We ran optB88-vdW on SnSi₄Ge₂C₃ in Cm and found that its volume is 15.7 Å3/atom.
We ran PBE+D3(BJ) on InGaO2 in R3m and found that its volume is 15.2 Å3/atom.
We ran r2SCAN+rVV10 on TaTi2Se6 in C2/m and found that its volume is 22.1 Å3/atom.
When CuPt-ordered In₂PAs is calculated with PET-OMat-S (machine-learned potential), the volume is 28.0 Å3/atom.
When half-Heusler LiCdAs in F-43m is calculated with GGA-PBE, the volume is 21.3 Å3/atom.
When Ti4PdPt3Si4 in P-43m is calculated with r2SCAN meta-GGA, the volume is 16.8 Å3/atom.
We ran GGA-PBE on Li6MnCl8 in Fm-3m and found that its volume is 18.6 Å3/atom.
We ran GGA-PBEsol on SrCaTi₂O₆ in I4̄2m and found that its volume is 11.4 Å3/atom.